Formula & Symmetry & System & Functional & Result \\
\hline
MnNbS2 & R3m & - & r2SCAN & density ρ 5.17 g/cc; energy above the convex hull of competing phases 133 meV atom⁻¹; E_coh 4.90 eV/atom; density of states at the Fermi energy 0.11 per eV per atom \\
tetragonal CuCrZrS4 & P4122 & - & r2SCAN & ΔH_f -1.3 eV/atom \\
orthorhombic CoB & Pnma & - & r2SCAN, harmonic & frequency of the lowest-lying optic mode at the Brillouin-zone centre (r²SCAN, imaginary taken as negative) 202 1/cm; max. phonon frequency at q = 0 (r2SCAN, without NAC) 735 1/cm; lowest r2SCAN vibrational frequency among modes that double the unit cell (negative for an imaginary mode) 137 1/cm; largest imaginary phonon frequency (r2SCAN, given as negative, 0 if none) 0 1/cm; upper limit of the r2SCAN phonon spectrum 789 1/cm; r²SCAN mean phonon frequency 418 1/cm \\
Ti2MnC2H & P4/nmm & double counting: fixed, bands: r2scan, kelvin: 600 & r2SCAN+DMFT at 600 K with a fixed double counting & spectral weight on magnetic ions normalised to the total at the poorer edge of the DMFT energy gap, assigned 0 if there is no gap or a broad band sets it 0.00 % \\
monoclinic CaAgTe2 & P21/c & - & r2SCAN & volume per atom 28 Å³/atom \\
monoclinic VSbP & P2 & - & r2SCAN+rVV10 & volume per atom 19 Å³/atom \\
orthorhombic SrNi5 & Cmcm & - & r2SCAN & volume per atom 15 Å³/atom \\
orthorhombic AlSbO4 & Cmmm & - & HSE06 & calculated min. direct gap 3.82 eV \\
Gd2Cr2O7 & I41/a & couplings: orders-hse06, transition: Curie, tesla: 5 & classical Monte Carlo in a field (on HSE06's couplings and r2SCAN+U's moments) & maximum magnetic entropy change for a field change of 5 T 6.1 J/(kg K); maximum magnetocaloric entropy change per unit volume at 5 T 43 mJ/(cm³ K) \\
hexagonal YCu3O6 & P6/mmm & - & r2SCAN & density ρ 4.53 g/cc; energy above the convex hull of competing phases 246 meV atom⁻¹; E_coh 4.53 eV/atom \\
cubic Na3LaOs2Si2O12 & Pn-3 & - & HSE06 & ΔH_f -2.0 eV/atom \\
tetragonal LiPN2 & I-42d & temperature: 300 & r2SCAN & κ_L,c(300 K) from DFT (r2SCAN) + phonon BTE 47.15 W m-1 K-1 \\